First-principles data

FeSi4As4 in P1, S on As's site, site 1a at 0.16 0.02 0.31 | HSE06 | transition level above valence band (+1/0): 1.71 eV | transition level below conduction band (+1/0): 0.03 eV
Y<sub>3</sub>Cu<sub>3</sub>Sb<sub>4</sub> in I-43d, No. 220, Y on the Cu site | r²SCAN with HSE06 band edges (remark: further charges may be stable) | transition level above valence band (+2/+1): 0.48 eV | transition level below conduction band (+2/+1): 0.15 eV
M'-YTaO<sub>4</sub>, Mg dopant on an Y site | r²SCAN with HSE06 band edges | transition level above valence band (+3/+2): 0.46 eV | transition level below conduction band (+3/+2): 5.22 eV | transition level above valence band (0/-1): 0.94 eV | transition level below conduction band (0/-1): 4.73 eV
β-Si<sub>3</sub>N<sub>4</sub> in P6<sub>3</sub>/m, No. 176, complex of an Al dopant on a Si site and an O dopant on a N site | r²SCAN (remark: the host may rearrange around Al_Si–O_N(-2)) | transition level above valence band (0/-2): 4.10 eV